Calculated properties

m-HfO2, defect pair of a substitutional tantalum impurity at the hafnium site and a substitutional aluminum impurity at the hafnium site, charge state 0 / DFT-r2SCAN / atoms-in-molecules (AIM) charge of one oxygen atom 1.0 Å from the defect's center -1.35 e / atoms-in-molecules (AIM) charge of one oxygen atom 1.7 Å from the defect's center -1.25 e / atoms-in-molecules (AIM) charge of one oxygen atom 2.4 Å from the defect's center -1.43 e / atoms-in-molecules (AIM) charge of one oxygen atom 2.5 Å from the defect's center -1.25 e / atoms-in-molecules (AIM) charge of one oxygen atom 2.7 Å from the defect's center -1.43 e / mean Bader charge per atom for 2 O atoms lying 2.9 Å from the defect center -1.36 e
Cu(110) (clean surface), O atom (in OH; bonded to H, and to 2 Cu of the surface) of the adsorbed product of the step H2O → OH* + H* (H2O dissociates at a bond to H), θ = 0.93 nm⁻² / r²SCAN on r²SCAN+rVV10 geometries (remark: the product may have lower forms) / Bader charge on O in the ground state -1.18 e / final-state partial charge on O from Bader analysis, including the charge of the core hole -1.01 e / Bader electrons gained by the adsorbate upon core-hole creation (overestimates the charge transfer) 0.45
α-cristobalite SiO2(101) with OSiMe3 and OH coverages of 2.4 and 2.4 nm⁻², O atom (in a molecule with no bond to the surface; bonded to S; one of 2 alike) of intact adsorbed MeSO3H, θ = 0.61 nm⁻² / r²SCAN on r²SCAN+rVV10 geometries (remark: one of several forms of this termination) / Bader charge on O in the ground state -1.33 e / final-state partial charge on O from Bader analysis, including the charge of the core hole -0.73 e / Bader electrons gained by the adsorbate upon core-hole creation (overestimates the charge transfer) 0.08 / spread of the O 1s initial-state shifts across like atoms (highest minus lowest) 0.24 eV
bare Ta(110), O atom (bonded to 3 Ta of the surface; one of 2 alike) of reacted O2 (split into 2 × O (on Ta)), coverage 0.81 per nm² / r²SCAN on r²SCAN+rVV10 geometries (remark: other products may be lower) / Bader charge on O in the ground state -1.23 e / final-state partial charge on O from Bader analysis, including the charge of the core hole -0.80 e / Bader electrons gained by the adsorbate upon core-hole creation (overestimates the charge transfer) 0.58
bare (-111) surface of monoclinic ZrO2, surface O atom (bonded to 2 Zr, and to Hf of the adsorbate; 0.1 Å above the adsorbate-free surface's top heavy atom) beside intact adsorbed HfI4, θ = 0.75 nm⁻² / r²SCAN on r²SCAN+rVV10 geometries / Bader charge on O in the ground state -1.28 e / final-state partial charge on O from Bader analysis, including the charge of the core hole -0.80 e
bare Ni(111), O atom (in C5MoO5; bonded to C; one of 2 alike) of reacted Mo(CO)6 (split into C5MoO5 (on Ni) and CO (on Ni)), coverage 1.20 per nm² / r²SCAN on r²SCAN+rVV10 geometries (remark: other products may be lower; a charge-transfer final state, so the main line may lie higher) / final-state partial charge on O from Bader analysis, including the charge of the core hole -0.72 e / Bader electrons gained by the adsorbate upon core-hole creation (overestimates the charge transfer) 0.90
pristine Cu2O(111), O atom (in C11H19O2; bonded to C, and to Cu of the surface; one of 2 alike) of reacted 2,2,6,6-tetramethyl-3,5-heptanedione (enol) (split into C11H19O2 (on Cu) and H (on O)), θ = 0.81 nm⁻² / r²SCAN on r²SCAN+rVV10 geometries (remark: another termination may be more stable; the surface is metastable, as it has a lower form; includes a rearrangement of the slab; other products may be lower; less sure, as electrons probably drifted into a level that the hole pulls down) / final-state partial charge on O from Bader analysis, including the charge of the core hole -0.74 e / Bader electrons gained by the adsorbate upon core-hole creation (overestimates the charge transfer) 0.26
hydroxylated α-Al2O3(0001), with 15.3 bridging OH per nm², O atom (in C5CrO5; bonded to C; 2.7 Å above the adsorbate-free surface's top heavy atom; one of 4 alike) of the adsorbed product of the step Cr(CO)6 → Cr(CO)5* + CO, coverage 0.73 per nm² / r²SCAN on r²SCAN+rVV10 geometries (remark: the product may have lower forms) / Bader charge on O in the ground state -1.15 e / final-state partial charge on O from Bader analysis, including the charge of the core hole -0.69 e / Bader electrons gained by the adsorbate upon core-hole creation (overestimates the charge transfer) 0.14 / spread of the O 1s initial-state shifts across like atoms (highest minus lowest) 0.16 eV
pristine p(2×2)-reconstructed Ge(100) with buckled dimers, O atom (bonded to H and C) of intact adsorbed CF3COOH, θ = 0.78 nm⁻² / r²SCAN on r²SCAN+rVV10 geometries / Bader charge on O in the ground state -1.18 e / final-state partial charge on O from Bader analysis, including the charge of the core hole -0.71 e / Bader electrons gained by the adsorbate upon core-hole creation (overestimates the charge transfer) 0.34
La2O3(0001) (hexagonal, hydroxylated, 10.0 OH/nm²), O atom (in AlClHO; bonded to H and Al; accepting an H bond from O) of the adsorbed product of the step O-AlMeCl* + H2O → O-AlCl(OH)* + CH4 (earlier: AlMe2Cl monomer binds at O-H and loses Me as CH4), θ = 0.83 nm⁻² / r²SCAN on r²SCAN+rVV10 geometries (remark: one of several forms of this termination; the surface is metastable, as it has a lower form; the product may have lower forms) / Bader charge on O in the ground state -1.47 e
(2×2)-O/Ru(0001) (0.25 ML, hcp hollow), O atom (bonded to C and Hf; one of 2 alike) of intact adsorbed Hf(OtBu)4, θ = 0.57 nm⁻² / r²SCAN on r²SCAN+rVV10 geometries (remark: a bond of the surface opens) / Bader charge on O in the ground state -1.22 e / final-state partial charge on O from Bader analysis, including the charge of the core hole -0.72 e / Bader electrons gained by the adsorbate upon core-hole creation (overestimates the charge transfer) 0.44 / spread of the O 1s initial-state shifts across like atoms (highest minus lowest) 0.14 eV
hydroxylated wz-ZnO(0001) (5.6 μ-OH nm⁻²), O atom (bonded to H and O, and to Zn of the surface; donating an H bond to O; one of 2 alike) of intact adsorbed H2O2, θ = 0.92 nm⁻² / r²SCAN on r²SCAN+rVV10 geometries (remark: the slab has an unscreened polarization field; at best metastable, as a reacted form is lower; a bond of the surface opens) / Bader charge on O in the ground state -0.69 e / spread of the O 1s initial-state shifts across like atoms (highest minus lowest) 0.07 eV
Si(100)-(2×1) with two Br atoms per dimer, one at each end, O atom (in Cl2MoO2; bonded to Mo) of reacted MoO2Cl2 (turned into BrCl2MoO2 (with Br from the slab, on Si)), θ = 0.85 nm⁻² / r²SCAN on r²SCAN+rVV10 geometries (remark: other products may be lower; less sure, as electrons probably drifted into a level that the hole pulls down) / final-state partial charge on O from Bader analysis, including the charge of the core hole -0.49 e / Bader electrons gained by the adsorbate upon core-hole creation (overestimates the charge transfer) 0.63
AlN, defect pair of a substitutional oxygen impurity at the nitrogen site and a substitutional germanium impurity at the aluminum site, charge -2, atom: O with 3 Al at 1.78 to 1.80 Å, part of the defect / DFT-r2SCAN / ground-state Bader charge of O -1.74 e
bare β-Si3N4(0001), O atom (in C12H9Co2O6; bonded to C, and to Si of the surface; O-C 1.23 Å, O-surface Si 1.74 Å) of reacted dicobalt hexacarbonyl tert-butylacetylene (split into C12H9Co2O6 (on N and Si) and H (on N)), coverage 0.67 per nm² / r²SCAN on r²SCAN+rVV10 geometries (remark: the surface is metastable, as it has a lower form; other products may be lower) / Bader charge on O in the ground state -1.38 e / final-state partial charge on O from Bader analysis, including the charge of the core hole -0.85 e / Bader electrons gained by the adsorbate upon core-hole creation (overestimates the charge transfer) 0.23
HfSiO4 (I41/amd), N on O's site next to P on Si's site, charge 0 / DFT-r2SCAN / atoms-in-molecules (AIM) charge of one oxygen atom 3.2 Å from the defect's center -1.48 e / atoms-in-molecules (AIM) charge of one oxygen atom 3.4 Å from the defect's center -1.48 e / atoms-in-molecules (AIM) charge of one hafnium atom 3.6 Å from the defect's center 2.74 e / mean Bader charge per atom for 2 O atoms lying 3.7 Å from the defect center -1.48 e / mean Bader charge per atom for 2 Hf atoms lying 3.9 Å from the defect center 2.74 e / atoms-in-molecules (AIM) charge of one oxygen atom 4.8 Å from the defect's center -1.49 e